Computed values

## 3C-SiC (space group F-43m), Mn dopant on a Si site (MnSi), neutral, 3 unpaired electrons, 1e20 defects/cm³
HSE06 (partly with r²SCAN force constants) + T-matrix and Boltzmann transport results
remark: the same calculation in r2SCAN missed its lab check; leaves out scattering by the defect's spin or reorientation; rough, as its electronic state depends on the k-points; rough, as a distortion around the defect is nearly unstable
κL reduction at 300 K: 84 %
excess thermal resistivity at 300 K: 9.9 m K/kW